DFT results

ωB97M-V/C-PCM//B3LYP-D4 gives the aqueous reaction H2SO4 + Si(OH)3(OSiF(OH)2) → SiF(OH)2(OS(O)2(OH)) + Si(OH)4 (in pure water, 1 M undissociated molecules, continuum solvation only) (remark: checked against only a few measurements) a G(products) − G(reactants) at 25 °C of 28.4 kJ/mol. ωB97M-V/SMD//B3LYP-D4 gives the conversion of SiH(OH)(NH2)(SiH3) and H2O to Si(OH)2(NH2)(SiH3) and H2 in an aqueous medium (in pure water, 1 M undissociated molecules, continuum solvation only) (remark: checked against only a few measurements) a G(products) − G(reactants) at 25 °C of -86.3 kJ/mol and an electronic reaction energy of -74.6 kJ/mol. ωB97M-V/C-PCM//B3LYP-D4 gives the reaction CH3COOH + Ti(OH)3(NHTi(OH)3) → Ti(OH)3(OC(O)(CH3)) + Ti(OH)3(NH2) in aqueous solution (in pure water, 1 M undissociated molecules, continuum solvation only) (remark: checked against only a few measurements) a G(products) − G(reactants) at 25 °C of -71.0 kJ/mol. ωB97M-V/C-PCM//B3LYP-D4 gives H3PO4 + Si(OH)3(OAl(OH)2(H2O)) → P(O)(OH)2(OAl(OH)2(H2O)) + Si(OH)4 (in aqueous solution) (in pure water, 1 M undissociated molecules, continuum solvation only) (remark: checked against only a few measurements) a G(products) − G(reactants) at 25 °C of -20.3 kJ/mol.